Calculated properties

[r²SCAN] HfS3Sr in Pmc21: electric field gradient V_zz at Sr = 6.73 ×10²¹ V/m², EFG asymmetry parameter η at the Sr site = 0.76, Sr quadrupolar coupling constant C_Q (absolute value) = 49.7 MHz, highest ν_NQR(Sr) = 7.87 MHz, electric field gradient V_zz at Hf = 7.88 ×10²¹ V/m², EFG asymmetry parameter η at the Hf site = 0.01
[HSE06] Na2O8PWYb in Ibca: calculated smallest valence-to-conduction band separation at the same k-point = 5.00 eV